Calculated properties

* GeSb2SeTe3 in R3m: rVV10 (remark: doubtful) density of electronic states g(E) within roughly 0.2 eV on either side of the Fermi level 0.202 states/eV per atom
* MoReS4 in R3m: optB88-vdW density of electronic states g(E) within roughly 0.2 eV on either side of the Fermi level 0.684 states/eV per atom
* ZrSi2-type HfGe2: GGA-PBEsol density of electronic states g(E) within roughly 0.2 eV on either side of the Fermi level 0.269 states/eV per atom
* Co2PtNiSi4 in Pm, -1.5% (001) biaxial strain, out-of-plane dimension fixed: WC density of electronic states g(E) within roughly 0.2 eV on either side of the Fermi level 0.249 states/eV per atom
* MgZr2TiBi2 in Immm, -1% biaxial strain in the (001) plane: GGA-PBE density of electronic states g(E) within roughly 0.2 eV on either side of the Fermi level 0.654 states/eV per atom, elastic strain energy 2.158 meV per atom, ⟨σ∥⟩ (tension positive) -1.452 GPa
* fcc Ni: optB86b-vdW density of electronic states g(E) within roughly 0.2 eV on either side of the Fermi level 1.677 states/eV per atom, Fermi velocity averaged over the Fermi surface 2.811 10⁵ m/s, spin polarisation of the electronic states near the Fermi level -80.05 %, isotropic shear modulus μ (Hill approximation) 98.54 GPa, Young's modulus E in the Hill approximation 255.7 GPa, elastic modulus C11 291.5 GPa; vs lab value: shear modulus = 75 GPa (fcc), Young's modulus = 207 GPa, C11 = 247 GPa (fcc)
* RuFeBr6, ultrathin sheet, in-plane strain: -1.6%, biaxial: GGA-PBEsol (remark: doubtful) density of electronic states g(E) within roughly 0.2 eV on either side of the Fermi level 1.217 states/eV per atom, spin polarisation of the electronic states near the Fermi level 21.67 %, max. atomic spin moment ms 3.550 μ_B, elastic strain energy 2.333 meV per atom, average in-plane stress σ2D (+ tensile, − compressive) -0.458 N/m
* ScHfIr4 in F-43m, on the lattice of ScHfCo4: GGA-PBEsol density of electronic states g(E) within roughly 0.2 eV on either side of the Fermi level 0.514 states/eV per atom
* PdNiTe4 in P2/m, +1.5% biaxial strain in the (001) plane: PBE+D3(BJ) density of electronic states g(E) within roughly 0.2 eV on either side of the Fermi level 0.491 states/eV per atom, elastic strain energy 3.374 meV per atom, ⟨σ∥⟩ (tension positive) 1.543 GPa
* SnTiFe2H2 in Amm2: r²SCAN (remark: doubtful) density of electronic states g(E) within roughly 0.2 eV on either side of the Fermi level 0.392 states/eV per atom, spin polarisation of the electronic states near the Fermi level -60.05 %, max. atomic spin moment ms 2.067 μ_B
* KLaNb2O6 in P4/mmm: GGA-PBE density of electronic states g(E) within roughly 0.2 eV on either side of the Fermi level 0.297 states/eV per atom
* AlMoPt2 in Pmm2: PBEsol+SOC density of electronic states g(E) within roughly 0.2 eV on either side of the Fermi level 0.570 states/eV per atom, Fermi velocity averaged over the Fermi surface 3.380 10⁵ m/s
* InB2Sb3 in Imm2: SCAN (remark: doubtful) density of electronic states g(E) within roughly 0.2 eV on either side of the Fermi level 0.065 states/eV per atom
* CoCuO4 in Amm2: rev-vdW-DF2 density of electronic states g(E) within roughly 0.2 eV on either side of the Fermi level 0.732 states/eV per atom
* Zr3NbC4 in R-3m, [1-100] axis strained uniaxially by +2.4%: vdW-DF-cx density of electronic states g(E) within roughly 0.2 eV on either side of the Fermi level 0.276 states/eV per atom
* WC-type NbN, +2% (0001) biaxial strain, out-of-plane dimension fixed: optB88-vdW density of electronic states g(E) within roughly 0.2 eV on either side of the Fermi level 0.130 states/eV per atom, elastic strain energy 20.45 meV per atom, ⟨σ∥⟩ (tension positive) 14.03 GPa
* Sb2RuCoO6 in P4mm, at p = 1 GPa: LDA+U density of electronic states g(E) within roughly 0.2 eV on either side of the Fermi level 0.516 states/eV per atom, spin polarisation of the electronic states near the Fermi level -53.07 %, max. atomic spin moment ms 2.772 μ_B
* Ga2AlBN2As2 in P3m1: WC density of electronic states g(E) within roughly 0.2 eV on either side of the Fermi level 0.100 states/eV per atom
* ZrTi3MoN5 in R3m, -1.6% equibiaxial strain in (0001): GGA-PBEsol density of electronic states g(E) within roughly 0.2 eV on either side of the Fermi level 0.364 states/eV per atom, elastic strain energy 8.259 meV per atom, ⟨σ∥⟩ (tension positive) -8.296 GPa
* CoNi in P2/m: GGA-PBEsol density of electronic states g(E) within roughly 0.2 eV on either side of the Fermi level 1.133 states/eV per atom, spin polarisation of the electronic states near the Fermi level -72.65 %, max. atomic spin moment ms 1.642 μ_B; vs lab value: CoNi (Fm-3m): ordered moment = 1.8 μB (for Co, neutron diffraction)
* L10 NiFe: GGA-PBEsol density of electronic states g(E) within roughly 0.2 eV on either side of the Fermi level 0.621 states/eV per atom, Fermi velocity averaged over the Fermi surface 4.495 10⁵ m/s, spin polarisation of the electronic states near the Fermi level -35.27 %, max. atomic spin moment ms 2.564 μ_B; vs lab value: Fe0.5Ni0.5 (alloy, Fm-3m): ordered moment = 2.54 μB (single crystal, for Fe, 300 K, disordered, neutron scattering)
* Ta2WCN2 in Pm, -2.4% biaxial strain in the (010) plane: DFT-LDA density of electronic states g(E) within roughly 0.2 eV on either side of the Fermi level 0.139 states/eV per atom
* W3Mo in P2/m, [100] axis strained uniaxially by +1.5%: DFT-LDA density of electronic states g(E) within roughly 0.2 eV on either side of the Fermi level 0.496 states/eV per atom, stress along the uniaxial loading direction (positive for tension) 5.276 GPa
* Hg2BiBr in R-3m: r²SCAN density of electronic states g(E) within roughly 0.2 eV on either side of the Fermi level 0.412 states/eV per atom, Fermi velocity averaged over the Fermi surface 6.333 10⁵ m/s